{"compound": "Ca4Y3ScTe8", "space_group": "R-3m", "system": "La substituting for Y, 1 in 6", "method": "r2SCAN meta-GGA", "lattice constant a [Å]": 8.772, "lattice constant c [Å]": 21.91, "mean distance from the doped site to its 6 nearest neighbours [Å]": 3.198, "change in volume per atom [%]": 1.190}